r2SCAN predicts that KTlPb2I6 in C2/m (2 + 2 superlattice) has a formation energy of -1.10 eV/atom. LDA gives ZrTiMo2N4 in Pmm2 (2 + 2 superlattice) a volume of 10.0 Å³/atom. PET-OMat-S (machine-learned potential) predicts that HfVCN in P4/mmm, No. 123 has an elastic constant C44 of 162.6 GPa, a highest zone-centre vibration of the computed cell of 634.4 cm⁻¹, a Poisson's ratio (Hill average) of 0.217, a longitudinal speed of sound in a polycrystal of 7.048 km/s, a transverse speed of sound in a polycrystal of 4.236 km/s and an elastic Debye temperature of 631.5 K. GFN1-xTB (tight binding) gives WMoSe2S2 in P-6m2, No. 187 (periodic 2/2 multilayer) (remark: doubtful: it relaxed to a cell whose proportions differ from the given one's by over 8%) a volume of 18.2 Å³/atom. r2SCAN+D3(BJ) gives a two-dimensional (2D) nanosheet of Bi2SeTe2 (double layer, interlayer rotation 180°, Te at the Se top site) (remark: doubtful) an electron affinity of 5.22 eV. LDA gives Zn2SeS in P3m1, No. 156 (periodic 4/4 multilayer) a volume of 20.2 Å³/atom. PET-MAD-S 1.6 (machine-learned potential) predicts that NbMoAs2 in P21/m has a formation energy of -0.50 eV/atom. PBEsol predicts that Ga3AlN2P2 in Cm has a lattice constant a of 12.91 Å, a lattice constant b of 3.501 Å, a lattice constant c of 6.055 Å, a density of 4.457 g/cm³, a mean distance to the nearest neighbour of 2.057 Å and a β of the conventional cell of 117.4 °. PBE+D3(BJ) predicts that a two-dimensional (2D) nanosheet of HfTe2 (hafnium ditelluride) (double layer, interlayer rotation 180°, Te at the Hf top site) has a work function of 4.75 eV. LDA predicts that Al3PAs2 in Imm2, No. 44 has a theoretical band gap of 1.46 eV. rSCAN gives Au2Bi2PNCl2 in R3m, No. 160 (periodic 1/1 multilayer) (remark: doubtful: it includes the strain energy of another functional's geometry) a formation energy of 0.24 eV/atom. PBEsol predicts that Sc2TaVAl2As2 in Pm, No. 6 (periodic 1/1 multilayer) has a volume of 16.7 Å³/atom. PBEsol gives Ta2Nb2CN2 in I-4m2, No. 119 (periodic 1/1 multilayer) a volume of 11.8 Å³/atom. PBEsol predicts that ScGaAl2O6 in Cm, No. 8 (periodic 1/1 multilayer) has a hole mass (harmonic mean over directions) of 5.302 m_e. PBEsol gives BaSrTi2O6 (BST50) in P4mm, No. 99 (periodic 2/2 multilayer) a hole mass (harmonic mean over directions) of 1.303 m_e. MACE-MPA-0+D3(BJ) (machine-learned potential) predicts that a two-dimensional (2D) nanosheet of PtO2 (platinum(IV) oxide) (bilayer, 180° twist, O on top of O) has a binding energy of the two layers of 0.454 J/m².